DFT results

When a F8Ge3(011) slab (P2_1/c, monoclinic) (Ge-terminated, with F beneath) is calculated with r²SCAN+rVV10, the outward relaxation of surface Ge atoms relative to the slab center is -0.70 Å.